Simulation summary

[PBE] monoclinic VCrSe2 [C2/m, No. 12]: minimum first-shell coordination distance d_min of Cr = 2.563 Å, distance from Cr to its farthest first-shell neighbor = 3.002 Å
[PBEsol] orthorhombic PdAuSn8 [C222, No. 21], under biaxial strain of -1.5% in the (001) plane (remark: doubtful): energy relative to the unstrained structure = 4.971 meV per atom
[LDA] tetragonal ordered Zr0.5Ti0.5O2 [I-4m2, No. 119]: mean atomic volume = 13 A^3/atom
[AM05] Na2AgAl3O6 [C2/c] (remark: doubtful: it includes the strain energy of another functional's geometry): relative energy taking the C2/m atomic ordering with 67% unlike-species pairs as zero = -7.463 meV per atom